DFT results

Within r²SCAN, Ga3Al5P7As (R3m) is found to have a hole mass (harmonic mean over directions) of 0.381 m_e.